First-principles data

| compound | symmetry | functional | remark | magnetic moment per atom [μB per atom] |
|---|---|---|---|---|
| lutetium magnesium boride LuMg2B6 | #191 | r²SCAN | - | 0.00 |
| PON | #24 | HSE06 | - | 0.00 |
| BaHfF6 | R-3 | r²SCAN | - | 0.00 |
| erbium niobium carbide ErNb4C5 | #166 | PBEsol | 4f moments left out | 0.00 |